Calculated properties

low-density amorphous InGaZnO4 (5.53 g/cm³), In atom (with a share of the trapped electrons; neighbours O at 2.14, 2.21, 2.22 and 2.56 Å; nearest metal Ga at 2.65 Å; 1.84 Å from the defect) at an O vacancy (charge 0; the missing O was bonded to 2 In and 1 Ga; nearest metals Ga at 1.8 Å, In at 1.8 Å, In at 2.7 Å, Ga at 2.9 Å and Zn at 3.3 Å) by HSE06 on r²SCAN geometries (remark: such values missed their lab check, which had only other elements; a learned potential made the glass) -> ¹¹⁵In nuclear quadrupole coupling constant (C_Q) -418 MHz, EFG tensor asymmetry 0.34
alpha-quartz silica (space group P3_221), O–O defect pair (O(i)–O(i)), C1 geometry, q = 0 by HSE06 at r²SCAN's lattice -> oxygen–oxygen bond distance in the defect centre 1.188 Å